DFT results

compound; theory; remark; result
β-In0.5Al0.5GaO3/β-Ga1.75In0.25O3 interface, coherently strained to (001)-oriented β-Ga1.75In0.25O3; a dielectric-dependent hybrid with spin–orbit coupling; this method failed a lab check: barrier for holes; ΔE_v (β-In0.5Al0.5GaO3 relative to β-Ga1.75In0.25O3) 0.181 eV
amorphous Mg2Ta2O7 on SiGe; r²SCAN with hybrid band edges; "a learned potential made the glass; this method failed its lab check"; "electron tunneling barrier 1.897 eV; hole tunneling barrier 3.516 eV"
ZrZn2 on Si(110); r2SCAN; -; interfacial energy 0.23 J/m^2
GaN/In0.375Ga0.625N on ZnO(0001); HSE06 with spin–orbit coupling; -; "ΔE_c (In₀.₃₇₅Ga₀.₆₂₅N relative to GaN) -0.867 eV; computed bandgap of GaN 3.036 eV; computed bandgap of In₀.₃₇₅Ga₀.₆₂₅N 1.871 eV"
YH₂/β-Ga₂O₃(-201); r2SCAN; -; interfacial energy -3.87 J/m^2
crystalline Ir₃Hf gate electrode on a-HfO₂, with 7 O/nm² at the interface; r²SCAN with HSE06 band edges; "a learned potential made the glass; doubtful"; E_F − E_v at the interface 2.732 eV
BaNb₇O₉(001) (P4/mmm)/NbBO₄(110) (I4₁/amd) junction; r²SCAN+rVV10; -; "shortest interatomic distance across the interface 2.03 angstrom; interfacial dipole energy -2.55 eV"
BeS(110) (F-43m)/BAs(110) (F-43m) interface; HSE06; -; ΔE_v (BeS relative to BAs) -2.51 eV